DFT results

An N atom (bonded to 2 C and Ta; N-C 1.40 to 1.46 Å, N-Ta 2.07 Å; one of 3 alike) of intact adsorbed Ta(NMe2)5 on (2×2) phase of fcc-site O on Ir(111) at 1/4 ML coverage (surface coverage 0.98 nm⁻²) was studied in PBEsol ΔSCF on r2SCAN+rVV10 geometries (remark: not checked against measurements; at best metastable, as a reacted form is lower), where its core-level N 1s binding-energy shift (relative to N bonded to 2 C and Ta in gaseous Ta(NMe2)5, 1.44, 1.45 and 2.03 Å from its heavy neighbours, after adding the adsorbate-free surface's work function) equals 0.73 eV.
a polar o-phase (Pca21) HfO2 (010) film with 6 layers of metal ions and vacuum on both sides ([001] polar axis, added O coverage of 2 per 26 Å² on each face, bound as peroxide) was studied in one-shot HSE06 on r2SCAN+rVV10 orbitals and geometries (remark: this method missed its lab check; the k-mesh can miss a band edge), where its ionization energy (IE) from the bulk VBM to the higher of the two faces' vacuum levels equals 10.31 eV and its depth of the bulk valence band maximum below the lower of the two surface vacuum levels equals 9.01 eV.
Within r2SCAN with HSE06 band edges, a B_{O} center in bixbyite Y2O3 (under the most favourable growth conditions for the dopant, Δμ_B = -0.95 eV and Δμ_O = -6.46 eV relative to the elemental phases) (remark: not checked against measurements) is found to have a formation energy at the VBM for charge state +3 of -8.02 eV, a formation energy at the VBM for charge state +2 of -4.53 eV, a formation energy at the VBM for charge state +1 of -0.33 eV, a formation energy at the VBM for charge state 0 of 3.73 eV, a formation energy at the VBM for charge state -1 of 8.15 eV and a formation energy at the VBM for charge state -2 of 13.37 eV.
Within ωB97M-V/C-PCM//B3LYP-D4, the Si–O bond-breaking reaction in the etching of SiO2 by aqueous OH⁻ with N(CH3)4⁺, modeled by the Si(OSiH3)F2-OSiH3 cluster (3 additional explicit water molecules, 1 M preassociated etchant, associative pathway) (remark: this method missed its lab check) is found to have a G(reactant complex) − G(separated reactants) at 25 °C of 24.0 kJ mol⁻¹, a free energy of TS1 (Si–O formation with H transfer) relative to the isolated reactants at 25 °C of 31.5 kJ mol⁻¹, a ΔG of the adduct intermediate with respect to the separate reactants at 25 °C of -65.4 kJ mol⁻¹, a Gibbs energy of the Si–O cleavage transition state (TS2) at 25 °C measured from the reactants at infinite separation of -3.1 kJ mol⁻¹ and a product-complex free energy at 25 °C, referenced to the free reactants of -56.3 kJ mol⁻¹.
Within r2SCAN+rVV10, an N atom (in a molecule with no bond to the surface; bonded to 2 N; accepting an H bond from O) of intact adsorbed benzotriazole on a-SiO2 (4.1 OH/nm²) (surface coverage 0.69 nm⁻²) (remark: one small patch, and a learned potential made the glass; the surface is metastable, as it has a lower form) is found to have a N-N bond length (min) of 1.30 Å, a largest bond length d(N–N) of 1.34 Å, a H···A distance as acceptor A in O–H···A of 1.80 Å and a vertical position with respect to the top non-H surface atom prior to adsorption of -0.2 Å.
A N_{Si} center in Si (charge +1, atom: Si with 1 N at 2.02 Å and 3 Si at 2.41 Å, 2.0 Å from the defect) was studied in r2SCAN ΔSCF (remark: such values missed their lab check; one k-point can split like atoms by about 0.3 eV; the frozen core may make Si's shifts 10 to 20% too large), where its initial-state contribution to the Si 2p core-level shift relative to the perfect crystal equals 1.48 eV.
an anatase cell of 12 TiO2 units in which dysprosium replaces 2 of the titanium atoms and 1 oxygen atom is missing (minimum-energy configuration among those examined, at zero applied stress) was studied in r2SCAN+rVV10 (remark: this method missed its lab check; the rutile cell is partly reconstructed; the rutile cell can't hold a distortion that may lower it; the anatase cell is partly reconstructed; these methods wrongly put other TiO2 phases below rutile), where its relative phase energy E − E(rutile) equals -50.5 meV per formula unit.
gaseous SiMe3Cl was studied in PBE0-D3(BJ), where its d(Si-C), centre to ligand equals 1.862 Å, its d(Si-Cl), centre to ligand equals 2.082 Å, its IAO net atomic charge on the central silicon atom equals 1.21 e and its QTAIM charge on the central Si equals 2.86 e.
An O atom (bonded to 1 In and 2 Ga; 2.91 Å from the defect) at interstitial H (charge -1; as a hydroxyl; nearest metals Ga at 2.5 Å, In at 2.6 Å, Ga at 2.6 Å, In at 2.8 Å and Ga at 2.9 Å) in non-crystalline In-Ga oxide of metal composition In:Ga = 1:2 was studied in LAK on r2SCAN geometries (remark: such values missed their lab check; a learned potential made the glass; metals trap two of the electrons, and in HSE06 such forms are almost never as stable as charge +1; includes a lasting rearrangement of the glass), where its ¹⁷O C_Q equals 4.43 MHz.
Within DFT (r2SCAN), the anti-phase boundary on the (112) plane in cubic GaP (F-43m) (after in-plane rigid-body translation from the ideal structure, average of two inequivalent boundaries) is found to have an expansion normal to the fault plane of 0.026 Å.
Within DFT (r2SCAN), O migration by the interstitial mechanism in Cu (Fm-3m) (remark: this method missed its lab check on diffusivities) is found to have a migration barrier for 3D diffusion without ZPE correction of 0.60 eV and a ZPE-corrected migration barrier for 3D diffusion of 0.59 eV.
A Hf atom (bonded to 7 O at 2.04 to 2.43 Å; 2.5 Å from the defect's centre; 0.7 Å into the monoclinic HfO2 from the interface) at interstitial H (charge +1; 0.4 Å into the amorphous SiO2 from the interface) in a stack of m-HfO2(001) on a-SiO2 was studied in PBEsol ΔSCF on HSE06 geometries (remark: atoms' shifts narrowly missed their lab check; one small model of the interface; the frozen core made Hf's shifts 21% too large in test molecules), where its ΔBE of Hf 4f (reference: mean line inside monoclinic HfO2, defect absent) equals 0.81 eV, its initial-state contribution to the Hf 4f core-level shift relative to the average line inside defect-free monoclinic HfO2 equals 0.67 eV and its final-state component of the Hf 4f CLS vs. the mean line in the interior of pristine m-HfO2 equals 0.14 eV.
Within DFT (r2SCAN), an O atom (bonded to 3 In; to 3 In and 1 Ga without the defect; 2.88 Å from the defect) at an O vacancy holding one H (charge +1; as H on metal; the missing O was bonded to 2 In and 2 Zn; nearest metals In at 2.1 Å, In at 2.3 Å, Zn at 2.5 Å, Zn at 3.1 Å and In at 3.7 Å) in amorphous 2:1:2 indium-gallium-zinc oxide (remark: not checked against measurements; a learned potential made the glass; without the cell's charged background, about 0.2 eV higher per unit of positive charge; with the core hole its sign may differ) is found to have an O 1s binding energy shift in the initial-state approximation, relative to the O mean in the pristine film of -0.12 eV and an O 1s BE shift (initial state only, same atom, defective minus pristine) of -0.19 eV.
Within HSE06 on r2SCAN geometries, a Zn atom (bonded to 4 O at 1.93 to 1.96 Å) in amorphous InGaZnO4 cooled from the melt at 3 K/ps (defect-free, melt-quenched sample 1) (remark: such values missed their lab check; a learned potential made the glass; the sign means little, as η is near 1) is found to have a ⁶⁷Zn quadrupolar coupling constant C_Q of -14.7 MHz.
An O atom (neighbours Ga at 1.86 Å (which has 4 O), Zn at 1.99 Å (4 O), Zn at 2.00 Å (5 O), In at 2.42 Å (6 O); 2.08 Å from the defect) at an O vacancy (charge +2; the missing O was bonded to 2 In and 2 Zn; nearest metals Zn at 2.3 Å, In at 2.4 Å, Zn at 2.5 Å, In at 2.6 Å and Zn at 3.0 Å) in amorphous 5:1:6 indium-gallium-zinc oxide (broadening width 1 eV, energies corrected to reproduce the experimental peak in ZnO) was studied in LAK with a full core hole on r2SCAN geometries (remark: such values missed their lab check; a learned potential made the glass), where its O K-edge absorption threshold (taken at a cross-section of 0.25 Mb) equals 532.05 eV, its normalized first moment of the O K-edge XAS spectrum over 528–548 eV equals 538.83 eV, its X-ray absorption peak energy E_p (O K edge, 1st of 4 peaks) equals 534.6 eV, its O K-edge absorption peak energy (2nd of 4 peaks) equals 537.7 eV, its O K-edge XANES peak position (peak 3 of 4) equals 539.7 eV and its photon energy of the 4th of 4 absorption maxima at the oxygen K edge equals 543.9 eV.
A Cr_{i} center in tetragonal perovskite BaTiO3 was studied in DFT (r2SCAN) (remark: the perfect host is probably unstable at 0 K; a lower state may be missing), where its N_unpaired (q = +6) equals 0.0, its N_unpaired (q = +5) equals 1, its N_unpaired (q = +4) equals 2, its N_unpaired (q = +3) equals 3, its N_unpaired (q = +2) equals 4 and its Cr local moment for q = +5 (PAW sphere) equals 0.95 Bohr magnetons.
Within ωB97M(2)//PBE0-D3(BJ), the gas-phase reaction Ir(iPr-amd)(CO)2 + H2 → IrH(CO)2 + HiPr-amd (iPr-amd: N,N'-diisopropylacetamidinato) (remark: not checked against measurements; the saddle lies below the separated products; oxidative addition wasn't searched) is found to have a one-step barrier height in enthalpy at 298 K with respect to the free reactants of 97.3 kJ mol⁻¹.
The reaction Si-Si + HF → Si-F + H-Si of one molecule with one Si-Si bond in silicon-rich amorphous SiN:H containing 13 at.% hydrogen (modeled as Si52N56H16) (one scissile bond of 2.6 Å chosen for a low-energy transition state, 2 N and 2 Si around the attacked Si, 1 N and 3 Si around the leaving Si at 109°, 112° and 126° to the scissile bond) was studied in r2SCAN+rVV10 (remark: the glass is a bond-switching model), where its ZPVE contribution to the reactant-complex energy (w.r.t. the infinitely separated molecule and glass) equals 0.06 eV, its ZPE correction to the TS energy (relative to the gas-phase molecule and the empty glass) equals -0.06 eV and its ΔE_ZPE for the reaction (starting from the free gas and the empty glass) equals 0.05 eV.
Within r2SCAN+rVV10 on r2SCAN geometries, an interstitial Mo atom in amorphous SiOC with 9% C and no H (total charge +1, E_F halfway between the band edges, sample mean over cells with the metal at each cell's lowest-energy site) (remark: not checked against measurements; the glass is a bond-switching model) is found to have a formation energy in the Mo-rich limit (bulk Mo reference) of 3.89 eV and an E_sol (ref. free Mo atom) of -2.10 eV.
The reaction OH* + aniline → NHPh* + H2O on amorphous RuO2 film on Ru(0001) bearing 3.8 OH/nm² (model of the native oxide on Ru) (A = 1.57 nm², P = 10 Pa) was studied in transition-state theory on r2SCAN+rVV10 (remark: this method missed its lab check on sticking probabilities; a lower path may exist; no saddle was found; one patch of a glass that a learned potential made), where its log10 of the site-normalized net reaction rate in s⁻¹ at 150 °C, with competing channels neglected equals -3.2, its log10 of the site-normalized net reaction rate in s⁻¹ at 250 °C, with competing channels neglected equals 0.7, its log10 of the site-normalized net reaction rate in s⁻¹ at 350 °C, with competing channels neglected equals 3.1 and its log10 of the site-normalized net reaction rate in s⁻¹ at 450 °C, with competing channels neglected equals 3.4.
Within r2SCAN+rVV10 with HSE06 band edges, a B_{i} center in 2H-WSe2 (remark: a lower state may be missing; a charge may not be stable; such peaks were too low in GaN) is found to have an emission maximum assuming radiative hole capture by a center of charge -1 of 0.58 eV.
Within hybrid DFT (HSE06), W_In + H near the a-Al2O3/bixbyite-In2O3(001) interface (0.9 Å deep in bixbyite-phase In2O3, relative to interface 1) (remark: one site in one model; the passivant doesn't stay bonded at the defect; its depth differs with its charge) is found to have an integrated spin density in charge state +2 of 2 Bohr magnetons and a largest atomic Hirshfeld spin population, on W, charge state +2 of 1.51 Bohr magnetons.
Within RPBE//rev-vdW-DF2, the reaction Sc(Me-amd)* → Sc* + Me-amd* on Al/Sc-terminated Al3Sc(111) (Me-amd: N,N'-dimethylacetamidinate) (remark: this method puts whole depositions too far uphill) is found to have an energy change of the surface reaction, each species adsorbed on its own of 1.74 eV.
Within TASK, V_O defect in the interface region of a-Al2O3 on a-InGaZnO4 (1.5 angstroms inside the InGaZnO4 (amorphous) from interface 1) (remark: one site in one model; a metastable level in HSE06; the glass itself may hold the carrier; the carrier is trapped on other atoms nearby; the same calculation in HSE06 missed its lab check) is found to have a defect level (+1/0) above E_V of a-InGaZnO4 of 1.93 eV.